{"compound": "Lu2Pd", "space_group": "I4/mmm", "system": "compare: structure", "method": "RPBE", "volume in RPBE [Å³ per atom]": 24.89, "formation energy in RPBE [eV per atom]": -0.563}
{"compound": "BaNiP", "space_group": "Pnma", "system": "compare: structure", "method": "RPBE", "volume in RPBE [Å³ per atom]": 24.05, "formation energy in RPBE [eV per atom]": -0.812}